DFT results

r2SCAN+rVV10 with HSE06 band edges gives the cubic NaCl(110)/tetragonal Ga$_2$Te$_5$(101) heterointerface, fit 2 a valence band offset ΔE$_v$ (positive if lower in Ga$_2$Te$_5$) of -3.56 eV and a conduction band offset ΔE$_c$ (positive if lower in Ga$_2$Te$_5$) of 1.63 eV.